We ran r2SCAN on Ba6PdPtAu2 in #146 and found that its nearest-neighbour bond length d(Ba–Pt) is 3.16 Å, its nearest-neighbour bond length d(Ba–Pd) is 3.22 Å and its nearest-neighbour bond length d(Ba–Au) is 3.29 Å.
We ran r2SCAN+rVV10 on C5H10BrN3O in #2 and found that its nearest-neighbour bond length d(H–O) is 0.97 Å, its nearest-neighbour bond length d(H–N) is 1.01 Å, its nearest-neighbour bond length d(C–H) is 1.08 Å, its nearest-neighbour bond length d(C–N) is 1.34 Å and its nearest-neighbour bond length d(H–Br) is 2.38 Å.
When Cd2PAt in #122 is calculated with r2SCAN+rVV10, the nearest-neighbour bond length d(Cd–P) is 2.47 Å and the nearest-neighbour bond length d(Cd–At) is 3.15 Å.
We ran r2SCAN on K3Nb8O21 in #193 and found that its nearest-neighbour bond length d(Nb–O) is 1.91 Å and its nearest-neighbour bond length d(K–O) is 2.83 Å.
When NbPd6Sn in #123 is calculated with r2SCAN, the nearest-neighbour bond length d(Nb–Pd) is 2.75 Å, the shortest Pd–Pd distance is 2.75 Å and the nearest-neighbour bond length d(Pd–Sn) is 2.80 Å.
We ran r2SCAN+U on Li2MnSnO4 in #119 and found that its nearest-neighbour bond length d(Sn–O) is 2.02 Å, its nearest-neighbour bond length d(Li–O) is 2.10 Å and its nearest-neighbour bond length d(Mn–O) is 2.13 Å.
When NaGdW2O8 in I-4 is calculated with r2SCAN, the nearest-neighbour bond length d(W–O) is 1.79 Å, the nearest-neighbour bond length d(Gd–O) is 2.40 Å and the nearest-neighbour bond length d(Na–O) is 2.47 Å.
We ran r2SCAN on Zr5Al3 in #193 and found that its shortest Zr–Zr distance is 2.78 Å and its nearest-neighbour bond length d(Zr–Al) is 2.85 Å.
When BiSbO3 in #148 is calculated with r2SCAN+rVV10, the nearest-neighbour bond length d(Sb–O) is 2.06 Å and the nearest-neighbour bond length d(Bi–O) is 2.28 Å.
When CuRh3O6 in #65 is calculated with r2SCAN, the nearest-neighbour bond length d(Rh–O) is 1.89 Å and the nearest-neighbour bond length d(Cu–O) is 2.05 Å.
When NaInPu2Cl8 in #10 is calculated with r2SCAN+rVV10, the nearest-neighbour bond length d(Pu–Cl) is 2.66 Å, the nearest-neighbour bond length d(Na–Cl) is 2.75 Å and the nearest-neighbour bond length d(In–Cl) is 3.04 Å.
We ran r2SCAN on Na2BaCuV2O8 in C2/c and found that its nearest-neighbour bond length d(V–O) is 1.69 Å, its nearest-neighbour bond length d(Cu–O) is 1.94 Å, its nearest-neighbour bond length d(Na–O) is 2.32 Å and its nearest-neighbour bond length d(Ba–O) is 2.72 Å.
When Bi2Sn4Se7 in #12 is calculated with r2SCAN+rVV10, the nearest-neighbour bond length d(Sn–Se) is 2.81 Å and the nearest-neighbour bond length d(Bi–Se) is 2.91 Å.
We ran r2SCAN on Hf3TiV8 in #8 and found that its shortest V–V distance is 2.42 Å, its nearest-neighbour bond length d(Ti–V) is 2.82 Å and its nearest-neighbour bond length d(Hf–V) is 2.93 Å.
We ran r2SCAN on MgRhIn2 in #63 and found that its nearest-neighbour bond length d(Rh–In) is 2.71 Å and its nearest-neighbour bond length d(Mg–Rh) is 2.82 Å.
When praseodymium aluminum borate in #15 is calculated with r2SCAN, the nearest-neighbour bond length d(B–O) is 1.36 Å, the nearest-neighbour bond length d(Al–O) is 1.84 Å and the nearest-neighbour bond length d(Pr–O) is 2.39 Å.
When Mg6ZnIn2 in #136 is calculated with r2SCAN, the nearest-neighbour bond length d(Mg–Zn) is 2.90 Å and the nearest-neighbour bond length d(Mg–In) is 3.04 Å.
When Ca2Ag3Al5 in #115 is calculated with r2SCAN, the nearest-neighbour bond length d(Ag–Al) is 2.56 Å, the shortest Al–Al distance is 2.67 Å, the shortest Ag–Ag distance is 2.76 Å and the nearest-neighbour bond length d(Ca–Ag) is 3.15 Å.
We ran r2SCAN on Ag3Zn3Ga2 in C2/m and found that its shortest Zn–Zn distance is 2.62 Å, its nearest-neighbour bond length d(Ag–Zn) is 2.70 Å and its nearest-neighbour bond length d(Ag–Ga) is 2.74 Å.
We ran r2SCAN+U on Rb2Mn(SO4)F3 in #14 and found that its nearest-neighbour bond length d(S–O) is 1.46 Å, its nearest-neighbour bond length d(Mn–F) is 1.82 Å, its nearest-neighbour bond length d(Rb–F) is 2.83 Å and its nearest-neighbour bond length d(Rb–O) is 2.84 Å.
When C12H16Cl5N2Sb in #2 is calculated with r2SCAN+rVV10, the nearest-neighbour bond length d(N–H) is 1.03 Å, the nearest-neighbour bond length d(H–C) is 1.08 Å, the shortest C–C distance is 1.38 Å, the nearest-neighbour bond length d(H–Cl) is 2.19 Å and the nearest-neighbour bond length d(Sb–Cl) is 2.47 Å.
When NaBa6 in #2 is calculated with r2SCAN, the nearest-neighbour bond length d(Na–Ba) is 4.11 Å and the shortest Ba–Ba distance is 4.29 Å.
When TlCdPuCl6 in #163 is calculated with r2SCAN+rVV10, the nearest-neighbour bond length d(Cd–Cl) is 2.63 Å, the nearest-neighbour bond length d(Pu–Cl) is 2.73 Å and the nearest-neighbour bond length d(Tl–Cl) is 3.15 Å.
We ran r2SCAN on BaAuZn2Ge in #107 and found that its nearest-neighbour bond length d(Zn–Ge) is 2.61 Å, its nearest-neighbour bond length d(Au–Zn) is 2.66 Å and its nearest-neighbour bond length d(Ba–Ge) is 3.42 Å.
When lead nickel tungstate in #225 is calculated with r2SCAN+U, the nearest-neighbour bond length d(W–O) is 1.92 Å, the nearest-neighbour bond length d(Ni–O) is 2.06 Å and the nearest-neighbour bond length d(Pb–O) is 2.81 Å.
We ran r2SCAN on MnPt5Zn4 in #123 and found that its nearest-neighbour bond length d(Pt–Zn) is 2.66 Å and its nearest-neighbour bond length d(Mn–Pt) is 2.72 Å.
When CeRu3Si2 in #191 is calculated with r2SCAN, the nearest-neighbour bond length d(Ru–Si) is 2.39 Å and the nearest-neighbour bond length d(Ce–Si) is 3.29 Å.
When BaRhIn5 in #123 is calculated with r2SCAN, the nearest-neighbour bond length d(Rh–In) is 2.81 Å and the nearest-neighbour bond length d(Ba–In) is 3.39 Å.
We ran r2SCAN on Pm2GaSbO7 in #74 and found that its nearest-neighbour bond length d(Sb–O) is 1.98 Å, its nearest-neighbour bond length d(Ga–O) is 2.00 Å and its nearest-neighbour bond length d(Pm–O) is 2.23 Å.
When C12H12Cl4N2O4 in #15 is calculated with r2SCAN+rVV10, the nearest-neighbour bond length d(C–H) is 1.09 Å, the nearest-neighbour bond length d(C–O) is 1.22 Å, the shortest C–C distance is 1.34 Å, the nearest-neighbour bond length d(C–N) is 1.35 Å and the nearest-neighbour bond length d(C–Cl) is 1.73 Å.
We ran r2SCAN on Zr2NiAl2 in C2/c and found that its nearest-neighbour bond length d(Ni–Al) is 2.40 Å and its nearest-neighbour bond length d(Zr–Ni) is 2.83 Å.
When MgAu4Zn2Sn in #166 is calculated with r2SCAN, the nearest-neighbour bond length d(Au–Zn) is 2.63 Å, the nearest-neighbour bond length d(Mg–Au) is 2.80 Å and the nearest-neighbour bond length d(Au–Sn) is 2.93 Å.